Formula  Space group  System  Theory  Remark  Result
intermetallic Ag2CuAl  I-4m2  -  GGA-PBE  doubtful: it includes the strain energy of another functional's geometry  ΔHf -0.03 eV atom⁻¹
YZnAsO (100)  P4/nmm  slab thickness = 5.9 Å  HSE06@PBE  -  CBM depth below vacuum 2.95 eV